Computed values

Crystal, Case, Theory, Remark, "Infrared intensity (per cell, field normal to the surface) [km/mol]"
α-cristobalite SiO2(101) with 4.9 single silanols per nm², "band of the Si-O stretch of O bonded to Mo and Si (mixed with the Mo-O stretch of O bonded to Mo and Si; one mode per cell) at the reacting site after the step O-MoCl4* + H2S → O-MoCl3(SH)* + HCl (earlier: MoCl5 binds at O-H and loses Cl as HCl), 1.6 nm² cell", PBEsol, not checked against measurements; the product may have lower forms, 460